Calculated properties

compound; space group; theory; remark; result
rhombohedral TlSnBr₃; R3̄; rVV10; -; "elastic modulus C13 14.67 GPa; elastic modulus C33 12.35 GPa; elastic modulus C44 3.35 GPa; VRH Poisson's ratio 0.459; longitudinal sound speed in the polycrystalline material 1.786 km/s; S-wave velocity of the polycrystalline material 0.495 km/s"
Y2AsTe; R-3m; PBEsol; -; "elastic modulus C13 53.72 GPa; elastic modulus C33 114.4 GPa; elastic modulus C44 62.94 GPa; VRH Poisson's ratio 0.246; longitudinal sound speed in the polycrystalline material 4.702 km/s; S-wave velocity of the polycrystalline material 2.727 km/s"
tetragonal In₂GeF₄; I4/mmm; LDA; -; "elastic modulus C13 27.10 GPa; elastic modulus C33 53.76 GPa; elastic modulus C44 21.40 GPa; VRH Poisson's ratio 0.299; longitudinal sound speed in the polycrystalline material 3.584 km/s; S-wave velocity of the polycrystalline material 1.918 km/s"
rhombohedral MgCdZnO₃; R3m; HSEsol; -; "elastic modulus C13 101.0 GPa; elastic modulus C33 206.0 GPa; elastic modulus C44 25.53 GPa; VRH Poisson's ratio 0.382; longitudinal sound speed in the polycrystalline material 5.671 km/s; S-wave velocity of the polycrystalline material 2.477 km/s"
YMnIr2Al; I-4m2; PBEsol; not the ground state; "elastic modulus C13 134.4 GPa; elastic modulus C33 198.6 GPa; elastic modulus C44 31.28 GPa; largest atomic spin magnetic moment 3.006 μB; VRH Poisson's ratio 0.393; longitudinal sound speed in the polycrystalline material 4.238 km/s"
rhombohedral Mn₃Co₄Zn; R3̄m; PBEsol; -; "elastic modulus C13 121.3 GPa; elastic modulus C33 431.0 GPa; elastic modulus C44 86.60 GPa; largest atomic spin magnetic moment 2.417 μB; VRH Poisson's ratio 0.309; longitudinal sound speed in the polycrystalline material 6.392 km/s"
tetragonal Mo₂RhNi; P4/mmm; r2SCAN; -; "elastic modulus C13 209.9 GPa; elastic modulus C33 396.4 GPa; elastic modulus C44 162.5 GPa; VRH Poisson's ratio 0.307; longitudinal sound speed in the polycrystalline material 6.376 km/s; S-wave velocity of the polycrystalline material 3.363 km/s"
tetragonal KTlH₂Br₄; I422; PBEsol; -; "elastic modulus C13 10.08 GPa; elastic modulus C33 17.84 GPa; elastic modulus C44 5.96 GPa; VRH Poisson's ratio 0.299; longitudinal sound speed in the polycrystalline material 2.409 km/s; S-wave velocity of the polycrystalline material 1.291 km/s"